DFT results

| compound | case | theory | remark | result |
|---|---|---|---|---|
| Ru(0001) with 1.0×10¹⁴ Cl/cm² on its terrace | etch step *RuCl2 + *Cl → RuCl3(g) (the Ru is an adatom, and takes Cl from the terrace), cell area 1.01 nm² | r2SCAN+rVV10 | not checked against measurements; the open-shell product is less sure | reaction energy (to the separated products) 6.23 eV; desorption energy of the gaseous product (from its lowest adsorbed form found) 5.12 eV |
| the reaction cyclo[C(CHC)CCHCHCH]* + O* → cyclo[C(CHC)CCCHCH]* + OH* on Ir(111) | - | RPBE//rev-vdW-DF2 | not checked against measurements | reaction energy (each species adsorbed separately) 0.28 eV |
| reaction Mo(acac)* + H* → Mo* + Hacac* on Mo(321) | Hacac: acetylacetone (enol), acac: acetylacetonate | rev-vdW-DF2 | this method puts whole depositions too far uphill | reaction energy (each species adsorbed separately) 1.24 eV |
| amorphous SiO₂ surface with an OH density of 4.1 nm⁻² | reaction O-H* + O-Mg(C5H5)* → (O)2Mg* + CpH (later ligand exchange; following O-H* + MgCp2 → O-Mg(C5H5)* + CpH; the grafted Mg is bonded to one O and one OH of the surface), surface supercell of 1.45 nm² | RPBE//r2SCAN+rVV10 | not checked against measurements; one patch of a glass that a learned potential made | reaction energy (to the separated products) 0.68 eV; reaction energy (to the separated products, at the best site found) 1.04 eV; reaction energy (to the adsorbed products, before desorption) 0.22 eV; desorption energy of the gaseous product 0.46 eV |